{"compound": "monoclinic MoP2O7", "space_group": "#14", "method": "r2SCAN+U", "P–O nearest-neighbor distance [Å]": 1.50, "Mo–O nearest-neighbor distance [Å]": 1.98}
{"compound": "orthorhombic HfPd3Au2", "space_group": "#65", "method": "r2SCAN", "interband contribution to ε2 at 3 eV": 17, "interband contribution to ε2 at 5 eV": 8.6}